First-principles data

| crystal | space group | method | net magnetic moment μ [μ_B/atom] |
|---|---|---|---|
| Y2NiAg2 | I4/mmm | r2SCAN meta-GGA | 0.00 |
| La12AuNb3O28 | #6 | HSE06 hybrid DFT | 0.00 |